Calculations on LaNiP in P63/mmc with r²SCAN yield a magnetic moment of 0.00 μB per atom.

Calculations on Rb2KInF6 in Fm-3m with r²SCAN yield a density of 3.84 g/cm³, an energy above competing phases of 15 meV/atom and a cohesive energy of 3.98 eV/atom.